Simulation summary

hexagonal ordered Si₀.₅Ge₀.₅ (P6₃/mmc) | r²SCAN | electronic density of states near the Fermi level (within about 0.2 eV): 0.337 states/eV per atom | relative total energy (P3m1 phase taken as zero): 443.8 meV/atom
1T-RhTe₂ (P-3m1), -2.4% biaxial strain in the (0001) plane | PBE+rVV10L | electronic density of states near the Fermi level (within about 0.2 eV): 0.517 states/eV per atom | Fermi-surface average of vF: 6.439 10⁵ m/s | energy relative to the unstrained structure: 11.63 meV/atom | average in-plane stress (tensile positive): -3.278 GPa
orthorhombic Li₂PbHfSe₄ (Pmm2) | revPBE | computed bandgap energy: 0.45 eV
Eu2SrNi6As6 (Immm) | PBE+U | volume: 17.7 Å³/atom
rhombohedral ordered Sc₀.₅In₀.₅N (R-3m), +3% biaxial strain in the (11-20) plane | PBE (remark: without LO-TO splitting) | highest phonon wavenumber at q = 0 (without LO–TO splitting): 532 1/cm
tetragonal Co₂Ru₃Si₁₀ (I4/mmm) | PBEsol | electronic density of states near the Fermi level (within about 0.4 eV): 0.458 states/eV per atom
orthorhombic Fe₅Co₃PtNi (Amm2), +1% biaxial strain in the (001) plane | PBE | electronic density of states near the Fermi level (within about 0.2 eV): 0.934 states/eV per atom | spin polarization near EF: -54.73 % | maximum local spin moment: 2.747 Bohr magnetons
TiPdGe (P-62m) | PBEsol | computed bandgap energy: 0.00 eV
HfSnO4 (P21/c), +3% uniaxial strain along [001], other dimensions held | PBEsol | computed minimum direct band gap: 2.288 eV
monoclinic ordered Cd₀.₂₅Zn₀.₇₅O (Cm), P1 order with 46% unlike pairs | SevenNet-0+D3(BJ) (machine-learned potential) | polycrystalline shear modulus in the Voigt-Reuss-Hill approximation: 30.18 GPa | Hill-averaged Young's modulus: 83.96 GPa | highest Γ-point phonon frequency of the simulation cell: 518.5 1/cm | total-energy difference E − E(ordered Cm): -8.761 meV/atom | VRH Poisson's ratio: 0.391 | longitudinal wave speed cL in a polycrystal: 5.358 km/s
monoclinic Li₂Fe₂TeO₆ (C2/m) | PBE+U | net magnetic moment μ: 0.00 Bohr magnetons per atom
tetragonal P₂TaOsO₈ (I-4) | PBE | maximum local spin moment: 3.288 Bohr magnetons
C, two-dimensional structure, -2.4% biaxial strain in its plane | LDA | workfunction: 4.39 eV
tetragonal Mo₂Al₂Cu (I4mm) | SevenNet-0 (machine-learned potential) (remark: doubtful: it relaxed to a cell whose proportions differ from the given one's by over 8%) | min. optical phonon freq. at Γ (imag. as negative): 71.18 1/cm
tetragonal HfZrSi₂O₈ (I-4m2) | PBE | computed bandgap energy: 4.97 eV
tetragonal SrCaRu₂O₆ (I-42m), +2.4% biaxial strain in the (001) plane, other dimensions held | PBE | average nearest-neighbor distance ⟨dNN⟩: 2.120 angstrom | minimum first-shell distance around Sr: 2.600 angstrom | longest center-to-vertex distance in the Sr coordination polyhedron: 2.810 angstrom